Calculated properties

[r2SCAN+rVV10 with HSE06 band edges] Nb(110) on LaAlO3(10−14) (rhombohedral perovskite structure): n-type Schottky barrier = 1.02 eV
[r2SCAN+rVV10 with HSE06 band edges] chromium(110)/1L-Bi2Te3 (remark: the sheet didn't stay whole; this method failed a lab check: a barrier's change between two contacts, against spectra): p-type Schottky barrier = 1.34 eV